Computed values

formula  space group  system  method  result
trigonal Hf₆CN₂  P3̄1m, no. 162  -  r2SCAN  DOS within ~0.2 eV of E_F 0.772 states/eV per atom
ScFe2Ga4  I4/mmm  at 6 GPa  r2SCAN  DOS within ~0.2 eV of E_F 0.394 states/eV per atom; electron spin polarization in an energy window around E_F -24.10 %; largest atomic spin magnetic moment 2.288 μB
cubic BaSrNiSbO₆  F4̄3m, no. 216  -  LAK  DOS within ~0.2 eV of E_F 0.167 states/eV per atom
monoclinic InAl₃N₃Sb  Cm, no. 8  -  optB88-vdW  DOS within ~0.2 eV of E_F 0.225 states/eV per atom
tetragonal Hf₃Te₂  I4/mmm, no. 139  +0.75% uniaxial strain along [100]  vdW-DF2  DOS within ~0.2 eV of E_F 0.650 states/eV per atom; E_strained − E_unstrained 0.382 meV per atom; uniaxial stress (tension positive) 0.625 GPa
LuCu2As2  P-3m1  -  PBEsol+U+SOC  DOS within ~0.2 eV of E_F 0.393 states/eV per atom
Hf2Pt6C  Fm-3m  -  LDA  DOS within ~0.2 eV of E_F 0.702 states/eV per atom
trigonal LiAu₂F₆  P321, no. 150  on the lattice of LiCu2F6  LAK  DOS within ~0.2 eV of E_F 0.379 states/eV per atom